Calculations on a sheet of Pt₂HfS₆ (space group R3̄) (N = 2 layers) with HSE06+D3 yield a theoretical smallest direct gap of 2.416 eV.
Calculations on the (001) face of Hf₄NO (space group P2₁/c) (14.0 Å thin film) with HISS yield a density of states within about 0.2 eV of the Fermi level of 0.473 states/eV per atom.
Calculations on the (0001) face of Pd₃Hf (space group R3̄m) (11.5 Å thin film) with HSE06 hybrid DFT yield a work function of 4.88 eV.
With PET-MAD-S 1.6 (machine-learned potential), we obtain for Ga₂Al₆As₆BiSb (space group Cm) a volume of 24.8 Å³ per atom.
Calculations on BiZrY (space group P4/nmm) with r2SCAN meta-GGA yield a lattice constant a of 4.366 Å, a lattice constant c of 8.390 Å, a density of 8.078 g/cm³, a mean distance to the nearest neighbour of 3.126 Å and a shortest distance between two atoms of 3.088 Å.
Calculations on a neutral Arᵢ center in NiMnSe₂ (space group P3̄m1) (supercell of 36 atoms) with r2SCAN meta-GGA (remark: doubtful) yield a largest shift of a host atom of 3.014 Å.
With HSE06 hybrid DFT, we obtain for the (001) face of CoIr₂Ge₄ (space group C2/m) (11.1 Å thin film) a density of states within about 0.2 eV of the Fermi level of 0.353 states/eV per atom.
With r2SCAN meta-GGA, we obtain for a neutral Pt_Ga center (site 1 of 3) in Ga₄PtIr₃Sr₂ (space group P4̄m2) (supercell of 30 atoms) a density of states within about 0.4 eV of the Fermi level of 0.380 states/eV per atom.
Calculations on the (101̄0) face of Sn₂Al₃RuY₃ (space group P6̄2m) (18.6 Å thin film) with vdW-DF2 yield a density of states within about 0.2 eV of the Fermi level of 0.499 states/eV per atom.
Calculations on a neutral V_In center (site 4 of 5) in GaIn₅P₃As₃ (space group Pmm2) (24-atom cell, chemical potentials of the pure elements) with HSE06 hybrid DFT (remark: doubtful: it includes the strain energy of another functional's geometry) yield a formation energy of 4.04 eV.
With DFT (PBEsol), we obtain for AlPdSr₂ (space group R3m) a density of states within about 0.2 eV of the Fermi level of 0.811 states/eV per atom and a mean Fermi velocity of 3.998 10⁵ m/s.
Calculations on Ni2AuSn2 (space group P3m1) with DFT (PBEsol) yield a volume of 16.7 Å³ per atom.
With HSE06 hybrid DFT, we obtain for TiNb3C3 (space group R3m) (remark: doubtful: it includes the strain energy of another functional's geometry) a formation energy of -0.72 eV per atom.
With PET-OMAD-S (machine-learned potential), we obtain for CuAg₅ (space group Amm2) a lowest optical phonon at the zone centre (negative if imaginary) of 28.07 cm⁻¹.
Calculations on a neutral Oᵢ center in K₂H₂FeOF₅ (space group C2/c) (supercell of 44 atoms) with DFT (PBEsol) yield a net spin moment of the cell of 20 μB and a largest spin moment on one atom of 4.003 μB.
With AM05, we obtain for A15 W₃Si a formation energy of -0.13 eV per atom.